## Ti3VC2N2 (010) surface (C2/m), 4.5-Å-thick slab
r²SCAN+D3(BJ) results
remark: doubtful: the average over energy may be far from the value at the Fermi level itself, and can even change the other way
electronic DOS in a window of about ±0.2 eV centered on the Fermi energy: 0.409 states/eV per atom

## YCu3P2 (11-20) surface (P-3m1), 7.9-Å-thick slab
optPBE-vdW results
electronic DOS in a window of about ±0.2 eV centered on the Fermi energy: 0.119 states/eV per atom

## NbCrS5 (P21/m), 2D sheet, 2L
DFT (PBEsol) results
electronic DOS in a window of about ±0.2 eV centered on the Fermi energy: 0.309 states/eV per atom
spin polarization around the Fermi energy: 64.43 %
maximum local spin moment: 2.918 μB

## V2MoMn, (110)-cut slab, approx. thickness 8 Å, Fe instead of the outermost Mn
DFT (PBEsol) results
electronic DOS in a window of about ±0.2 eV centered on the Fermi energy: 1.025 states/eV per atom
spin polarization around the Fermi energy: -2.30 %

## hexagonal close-packed Al (10-11) surface, 15.3-Å-thick slab
r2SCAN meta-GGA results
electronic DOS in a window of about ±0.2 eV centered on the Fermi energy: 0.368 states/eV per atom

## Ni3Te2Se4 (110) surface (C2/m), 14.4-Å-thick slab
DFT-LDA results
electronic DOS in a window of about ±0.2 eV centered on the Fermi energy: 0.655 states/eV per atom

## Mn4FeNi5 (100) surface (C2/m), 11.5-Å-thick slab
r2SCAN meta-GGA results
electronic DOS in a window of about ±0.2 eV centered on the Fermi energy: 0.488 states/eV per atom
spin polarization around the Fermi energy: -42.16 %
maximum local spin moment: 4.151 μB

## MnFeAl2 (Cmcm), (110) surface, 8.1 Å film
DFT (PBEsol) results
electronic DOS in a window of about ±0.2 eV centered on the Fermi energy: 0.731 states/eV per atom
spin polarization around the Fermi energy: -40.24 %
maximum local spin moment: 2.835 μB